First-principles data

Within SevenNet-0 (machine-learned potential), Mg3Sc4Al in P4/mmm is found to have an elastic constant C44 of 31.85 GPa, a Poisson's ratio (Hill average) of 0.366, a longitudinal speed of sound in a polycrystal of 5.486 km/s, a transverse speed of sound in a polycrystal of 2.520 km/s and an elastic Debye temperature of 299.8 K.
LiMgPtPb in F-43m was studied in PBEsol, where its volume equals 17.7 Å³/atom.